[PBEsol with ACBN0's U's] calcite-type VBO3 in R-3c: average p-shell U value of the most electronegative anion from the ACBN0 functional = 8.5 eV
[PBEsol with ACBN0's U's] CaNiF6 in R-3: average p-shell U value of the most electronegative anion from the ACBN0 functional = 9.7 eV
[PBEsol with ACBN0's U's] Li2MnSiO4 in Pmn21: average p-shell U value of the most electronegative anion from the ACBN0 functional = 8.4 eV